Simulation summary

| Compound | Case | Method | Effective number of nearest neighbors of Mo | Mean bond length at Mo sites [Å] | Effective number of nearest neighbors of O | Mean bond length at O sites [Å] |
|---|---|---|---|---|---|---|
| monoclinic Hf0.5Zr0.5O2, space group P21/c, with Y on 12.5% and Mo on 6.25% of cation sites | stress-free, one quasi-random Hf13Zr13Y4Mo2O64 cell | r²SCAN+rVV10 | 5.8 | 1.953 | 3.3 | 2.126 |